First-principles data

Sc3C2 (P-3m1, No. 164) by MACE-MPA-0 (machine-learned potential) -> volume 16 Å³/atom
CaCuO2 (P4/mmm) by SevenNet-0 (machine-learned potential) -> lowest optical phonon at the zone centre (negative if imaginary) 112.9 cm⁻¹
VFeF6 (R-3, No. 148), biaxially strained by +2% in the (0001) plane, cell otherwise fixed by PBEsol -> lowest optical phonon at the zone centre (negative if imaginary) 30.27 cm⁻¹
SrAgAsO4 (Cmcm, No. 63), lattice fixed to that of CaAgAsO4 by HSE06 -> lowest optical phonon at the zone centre (negative if imaginary) -39.16 cm⁻¹
HfZrRh2Sb2 (R3m, No. 160) by HSE06 -> mean electron effective mass 1.30 m_e
In5AlP6 (P3m1) by HISS -> volume 24 Å³/atom
BaPtCu (P-6m2, No. 187) by r2SCAN -> density 8.875 g/cm³, mean distance to the nearest neighbour 2.801 Å, lattice constant a 4.353 Å, lattice constant c 4.516 Å, mean distance from the Cu site to its 3 nearest neighbours 2.513 Å
TaTi4C5 (I4/m) by PBEsol (remark: without LO-TO splitting) -> highest zone-center phonon frequency 707 cm-1